GaAl4PSb4 (Imm2, no. 44) by r²SCAN => volume 27.4 Å3/atom
Sc2CoRh3Sn2 (Fmmm, no. 69) by r²SCAN => average distance from Rh to its 8 nearest neighbors 2.768 Å